First-principles data

Mn2Ga2Si in P-3m1, (0001) surface, 10.0 Å film by HSE06 (remark: doubtful: it includes the strain energy of another functional's geometry) -> surface energy 1.11 J/m2
hexagonal Sb2Te by HSE06+D3(BJ) -> D(E) averaged from about 0.4 eV below to about 0.4 eV above EF 0.143 states/eV per atom
In5Ag2 in I4/mmm, tetragonal by r2SCAN -> D(E) averaged from about 0.4 eV below to about 0.4 eV above EF 0.378 states/eV per atom
In4AlAs5 in I-4, (100) surface, 9.5 Å film by N12-SX -> calculated direct gap Eg,dir 1.574 eV
Ag2SiS3 in P21/c, Pt substituting for Ag (4-fold site), 12.5% Pt by r2SCAN (remark: doubtful: this method may have relaxed the cell to another structure than the given one) -> largest atomic spin magnetic moment 0.364 μB
Al3Cu2 in P-3m1, trigonal, Ni replacing Cu, 1 in 12 by v2-sregTM -> D(E) averaged from about 0.4 eV below to about 0.4 eV above EF 0.254 states/eV per atom
Cu2Ga4P2Se3S in C2 by HSE06 -> polycrystalline shear modulus in the Voigt-Reuss-Hill approximation 38.45 GPa, E_VRH 98.39 GPa, mixing enthalpy with respect to I-4m2 CuGa2PSe2 and I-4m2 CuGa2PS2 0.707 meV per atom, VRH Poisson's ratio 0.279, longitudinal sound velocity vl (polycrystalline) 5.085 km s⁻¹, polycrystalline transverse sound velocity 2.814 km s⁻¹
Al2Ag3La in P6/mmm, hexagonal, Zn replacing Al, 1 in 12 by r2SCAN -> unit-cell edge length a 5.734 Å, c 4.260 Å, average nearest-neighbor distance at the 6-coordinate dopant site 2.702 Å, relative change in volume per atom -0.101 %
GaIn2P2Sb in Imm2, orthorhombic by HSE06 -> calculated E_gap 1.04 eV
GaTi8C4 in I4/m, tetragonal, Zr replacing Ti (site 2 of 2), 6.25% Zr by PBEsol -> D(E) averaged from about 0.4 eV below to about 0.4 eV above EF 0.603 states/eV per atom
ordered Sn0.5Si0.5O2 in Pmmm, orthorhombic by PBEsol -> hole effective mass mh* harmonically averaged over directions 1.610 m0
Zn3Rh4Sb (100) surface in I4/mmm, tetragonal, 4.3 Å film by HSE06 -> D(E) averaged from about 0.2 eV below to about 0.2 eV above EF 0.553 states/eV per atom